Simulation summary

Crystal & Case & Functional & Total spin population on the Al atoms [electrons] & Total spin population on the O atoms [electrons] \\
\hline
α-alumina & aluminum vacancy (V_{Al}), q = -1, S = 1, approximate C1 symmetry & r2SCAN on HSE06 geometries & -0.03 & 2.03 \\